{"formula": "S3SeSnV", "case": "sheet", "xc": "MACE-MPA-0 (machine-learned potential)", "remark": "doubtful: the cell and its end members may not have kept one structure", "energy of mixing from VSnSe4 and VSnS4 as such sheets [meV/atom]": -10.93}